Calculated properties

With r2SCAN+rVV10, we obtain for a free-standing (001) film of 6 cation layers cut from polar orthorhombic (Pca21) ZrO2 (polar axis c, with 2 H2O taken up on each face per 27 Å² cell, faces named by its polarization as cut) (remark: not checked against measurements) a total energy of the corresponding bulk phase relative to the bulk m-phase (P21/c) of 34.8 meV per cation.
With r²SCAN, we obtain for an O atom (of a hydroxyl; neighbours In at 2.15 Å (which has 5 O), In at 2.17 Å (6 O), In at 2.35 Å (5 O); H at 0.986 Å; 0.99 Å from the defect) at interstitial H (charge -1; as a hydroxyl; nearest metals In at 2.4 Å, In at 2.5 Å, In at 2.6 Å, In at 2.7 Å and In at 2.9 Å) in amorphous In-Ga-Zn oxide (In:Ga:Zn = 10:1:1) (remark: not checked against measurements; a learned potential made the glass; the structure isn't a minimum in HSE06; it may ionize in a larger cell; metals trap two of the electrons, and in HSE06 such forms are almost never as stable as charge +1; includes a lasting rearrangement of the glass; without the cell's charged background, about 0.2 eV higher per unit of positive charge; with the core hole its sign may differ) an O 1s XPS binding energy shift (initial-state approximation) referenced to the mean of all O sites in the defect-free film of 1.20 eV and an initial-state ΔBE(O 1s) vs. the same atom without the defect of 1.07 eV.
Calculations on the gas-phase reaction RuCp(dmpd) + H2 → Ru(dmpd)H + CpH (dmpd: 2,4-dimethylpentadienyl) with transition-state theory on PBE0-D3(BJ) (remark: not checked against measurements; the saddle lies below the separated products; oxidative addition wasn't searched) yield a log10(k$_{obs}$/s⁻¹) under pseudo-first-order conditions, 100 Pa co-reactant, 200 °C of -21.1, a log10(k$_{obs}$/s⁻¹) under pseudo-first-order conditions, 100 Pa co-reactant, 300 °C of -15.7 and a log10(k$_{obs}$/s⁻¹) under pseudo-first-order conditions, 100 Pa co-reactant, 400 °C of -11.9.
Calculations on the decomposition of chemisorbed or physisorbed AlHI to surface-bound AlH and I on Al/Ir-terminated IrAl(110) with harmonic transition-state theory on RPBE//rev-vdW-DF2 (remark: the barrier may be far too high, as the path may not begin at the reactant's lowest pose; DFT didn't follow the whole path; the saddle is mainly another motion than the bond's breaking) yield a log10 of the reverse rate constant in s⁻¹ at 300 °C, per site at unit coverages of 7.7.
With r²SCAN, we obtain for a Zn atom (bonded to 3 O; 3.69 Å from the defect) at an O vacancy holding one H (charge -1; as H on metal; the missing O was bonded to 4 Zn; nearest metals Zn at 1.7 Å, Zn at 2.1 Å, Zn at 2.2 Å, Zn at 2.7 Å and Ga at 3.1 Å) in amorphous ternary oxide containing gallium and zinc in a mole ratio of 1 to 5 (remark: not checked against measurements; a learned potential made the glass; it may ionize in a larger cell; metals trap two of the electrons, and in HSE06 such forms are almost never as stable as charge +1; without the cell's charged background, about 0.2 eV higher per unit of positive charge; with the core hole its sign may differ) a Zn 1s XPS binding energy shift (initial-state approximation) referenced to the mean of all Zn sites in the defect-free film of 0.40 eV and an initial-state ΔBE(Zn 1s) vs. the same atom without the defect of 0.00 eV.
Calculations on the first transition state in the aqueous cleavage of the Si-O bond of Si(OPO(OH)2)(OSiH3)2-OSiH3 (a cluster model of SiO2) by HF (3 further explicit waters, etchant at 1 mol/L, associative path; at this point: Si-F forms and H transfer) with ωB97M-V/SMD//B3LYP-D4 yield a WBI(Si–O_leaving) of 0.61, an IAO atomic charge at the Si centre of 1.90 e, a q$_{IAO}$(leaving O) of -1.01 e and a Wiberg bond order (WBO) of the forming silicon–fluorine bond of 0.25.
Calculations on the formation of Rh(1,5-COD)* and cyclo[CCHCHCHCH]* from Rh(cyclo[CCHCHCHCH])(1,5-COD)* on Rh(111) (cod: 1,5-cyclooctadiene) with harmonic transition-state theory on optB88-vdW//rev-vdW-DF2 (remark: the same calculation in rev-vdW-DF2 missed its lab check on barriers) yield a log10 k$_{fwd}$ (s⁻¹) at 200 °C of 6.2, a log10 k$_{fwd}$ (s⁻¹) at 300 °C of 7.4, a log10 k$_{fwd}$ (s⁻¹) at 400 °C of 8.3 and a log10 of the reverse rate constant in s⁻¹ at 300 °C, per site at unit coverages of 11.4.
With transition-state theory on r2SCAN+rVV10, we obtain for the reaction O-H* + Ru(EtCp)2 → O-Ru(EtCp)* + EtCpH (Ru(EtCp)2 = bis(ethylcyclopentadienyl)ruthenium) at a full inhibitor layer of acetylacetone (enol) (bound by Hacac → C5H7O2* + H*; 0.7 per nm²) on amorphous SiO$_{2}$ with 4.1 OH/nm² (A = 1.45 nm², P = 10 Pa) (remark: not checked against measurements; one patch of a glass that a learned potential made; the slab has a lower form; with estimated vibrations) an activation energy for reaction out of the adsorbed state from the Arrhenius equation at 250 °C of 1.98 eV, a log10 of the forward prefactor in s⁻¹ at 250 °C, with the adsorbed state as the initial state of 11.1, a log10 of the rate constant from the adsorbed state in s⁻¹ at 250 °C of -8.0, a log10 of the back-reaction rate constant in s⁻¹ at 250 °C of 1.7, an Arrhenius activation energy of the gaseous product's desorption step, 250 °C of 2.08 eV and a lg(A/s⁻¹), desorption of the gaseous product, T = 250 °C of 17.7.
With r2SCAN+rVV10, we obtain for the reaction ethanedithiol → HS* + C2H4* + HS* (in which further bonds part too; ethanedithiol = 1,2-ethanedithiol) on bare Cu(111) (0.88 nm² cell) a Bader charge on the reacting C atom in the transition state of -0.03 e and a Bader charge on the reacting S atom in the transition state of -0.19 e.
Calculations on an isolated Na⁰–Sc⁰ atom pair (lowest state found, referenced to the free atoms) with scalar-relativistic MP2 (remark: not checked against measurements) yield an interaction energy at a separation of 0.4 Å of 1057.5 eV, an interaction energy at a separation of 0.45 Å of 765.4 eV, an interaction energy at a separation of 0.5 Å of 557.4 eV, an interaction energy at a separation of 0.6 Å of 313.7 eV, an interaction energy at a separation of 0.7 Å of 191.5 eV and an interaction energy at a separation of 0.8 Å of 126.1 eV.
With LAK + Landauer transport, we obtain for the fcc Cu(111) / Rh2Si-terminated MnP-type RhSi(101) junction (listed bottom to top, common cell with 20:4 surface unit cells, peak strain 1.8%, successive crystals' close-packed directions rotated 10°) (remark: the same calculation in r2SCAN missed its lab check on sharp joins of pure metals; an idealized interface; sensitive to the cell, as the crystal has few channels) a RA product of 5.42 fΩ m², an average probability that an electron coming from the lower Cu is reflected of 89.5 %, an average reflection probability of electrons arriving from the overlying RhSi of 37.0 % and a Landauer conductance divided by cross-sectional area of 0.1168 ×10¹⁵ S/m².
Calculations on an isolated Si⁰–Se⁰ atom pair (minimum-energy electronic state among those found) with scalar-relativistic r2SCAN yield an E(HOMO) at a distance of 1.1 Å of -4.24 eV, an E(HOMO) at a distance of 1.2 Å of -4.75 eV, an E(HOMO) at a distance of 1.3 Å of -5.25 eV, an E(HOMO) at a distance of 1.4 Å of -5.65 eV, an E(HOMO) at a distance of 1.5 Å of -5.98 eV and an E(HOMO) at a distance of 1.6 Å of -6.24 eV.